Compound; Space group; System; Method; Result
NiPtAu2Ag4; Pm; 1 + 1 superlattice; DFT-LDA; mean density of states in a window of roughly ±0.4 eV centred on E_F 0.585 states/eV per atom
3R-ScCuO2; -; -; r2SCAN meta-GGA; E_form -2.62 eV/atom